Calculated properties

formula  space group  system  method  remark  work function [eV]
TaRu  -  (010) film, about 10 Å thick, with Co for the outermost Ru  optB86b-vdW+SOC  -  5.09
(110) BaCu4P2 surface  C2/m, No. 12  11.4 Å thick film  HSEsol+SOC  -  4.67
(10-10) Sr6RhSb2 surface  P-62m, No. 189  7.5 Å thick film  HSE03  -  2.54
Co2AgCu  R3m  (11-20) surface, 7.8 Å film  DFT (PBEsol)  -  4.36
(100) Ta4Ga2N surface  Pbam, No. 55  3.6 Å thick film  HSE12s  -  4.18
ZrAg5  P4/mmm  (110) surface, 8.3 Å film  DFT (PBEsol)  -  4.12
LaYAgCu  F-43m  (110) surface, 12.7 Å film  WC  -  3.00
YInSe3  P3m1, No. 156  two-dimensional (2D) nanosheet, N = 3 layers  r²SCAN+D3(BJ)  doubtful  7.15